DFT results

Formula	Space group	System	Theory	Remark	Result
La3GaO	Pm-3m	B substituting for O, 1 in 8	HSE06 hybrid DFT	-	DOS within ~0.4 eV of EF 0.460 states/eV per atom
Co2Cu3Al2	R3m	(11-20) surface plane, d_slab = 6.5 Å	r²SCAN+rVV10	doubtful	spin polarization near the Fermi level -30.00 %
orthorhombic Ga2Se3	-	neutral Ga monovacancy (VGa), 45-atom simulation cell	r2SCAN meta-GGA	doubtful: the moment doesn't fit the electron count, so bands are partly filled on this k-mesh	total spin magnetic moment of the cell 2.044 Bohr magnetons; largest local magnetic moment (spin contribution) 0.657 Bohr magnetons
δ-Pd2Al3	-	W-for-Al substitution (WAl) (6-fold site), dopant: W, 2.38%	r²SCAN-L	-	DOS within ~0.4 eV of EF 0.284 states/eV per atom
BaO8Cl2	Fddd	P-for-O substitution (PO) (2-fold site), 1/32 substitution	r²SCAN-L	doubtful: it includes the strain energy of another functional's geometry	ΔE_sub 4.31 eV
In2Al3GaN6	Pm	-	r2SCAN meta-GGA	-	hole conductivity effective mass (directional harmonic mean) 1.013 m₀; mixing energy relative to InGa2N3 and InAl2N3 in the Pmn21 structure -4.891 meV/atom
RbK2SbBr6	R3	S-for-Br substitution (SBr) (site 2 of 2), 1/18 substitution	HSE06 hybrid DFT	-	calculated widest band gap in the vicinity of the Fermi level 2.671 eV; calculated E_LUMO − E_HOMO 0.907 eV; total spin magnetic moment of the cell 1 Bohr magnetons; largest local magnetic moment (spin contribution) 0.172 Bohr magnetons
SrIr2CuGa4	R-3m	-	vdW-DF-cx	-	calculated energy band gap 0.00 eV
Ti3AlCN	P-3m1	neutral N monovacancy (VN), relative to the pure elements, supercell of 48 atoms	r2SCAN meta-GGA	-	defect formation energy 3.97 eV
InAl3P2As2	P3m1	neutral As monovacancy (VAs) (next to 3 Al and 1 In), relative to the pure elements, supercell of 72 atoms	DFT (PBEsol)	doubtful	defect formation energy 3.56 eV
RbInPo	Cmcm	(001) surface plane, d_slab = 11.0 Å	r2SCAN meta-GGA	-	IP 3.48 eV
TiAlN	I-4m2	(100) surface plane, d_slab = 4.2 Å	HSEsol	-	DOS within ~0.2 eV of EF 0.486 states/eV per atom